Calculated properties

Ca3N2 [C2/m] by DFT-r2SCAN → root-mean-square displacement of Ca along one axis at 0 K 0.051 Å, root-mean-square displacement of N along one axis at 0 K 0.064 Å